Calculated properties

| crystal | symmetry | method | result |
|---|---|---|---|
| Mg6Pt2Ag | P-3m1 | DFT-r2SCAN | ρ × λ (worst axis) 12.8 ×10⁻¹⁶ Ω m² |
| WBe12 | I4/mmm | DFT-r2SCAN | ρ × λ (worst axis) 30.8 ×10⁻¹⁶ Ω m² |
| Y5PTe5 | C2/m | r²SCAN+rVV10 | ρ × λ (worst axis) 35.9 ×10⁻¹⁶ Ω m² |
| LaPtIn6 | P4/mmm | DFT-r2SCAN | ρ × λ (worst axis) 30.1 ×10⁻¹⁶ Ω m² |
| SrAg5Al7 | Imm2 | DFT-r2SCAN | ρ × λ (worst axis) 21.5 ×10⁻¹⁶ Ω m² |
| Sr2Sc2Bi2As | I4/mmm | r²SCAN+rVV10 | ρ × λ (worst axis) 129 ×10⁻¹⁶ Ω m² |
| FeCuP6 | C2/m | DFT-r2SCAN | ρ × λ (worst axis) 55.0 ×10⁻¹⁶ Ω m² |
| Ni3Cu2 | R-3m | DFT-r2SCAN | ρ × λ (worst axis) 8.00 ×10⁻¹⁶ Ω m²; current spin polarization 37 % |
| ScCoIn5 | P4/mmm | DFT-r2SCAN | ρ × λ (worst axis) 25.5 ×10⁻¹⁶ Ω m² |
| Mn2FeNi | P4mm | DFT-r2SCAN | ρ × λ (worst axis) 55.1 ×10⁻¹⁶ Ω m² |
| allabogdanite (Fe2P) | - | DFT-r2SCAN | ρ × λ (worst axis) 55.0 ×10⁻¹⁶ Ω m²; current spin polarization 36 % |
| LaAuGe | P-6m2 | DFT-r2SCAN | ρ × λ (worst axis) 28.2 ×10⁻¹⁶ Ω m² |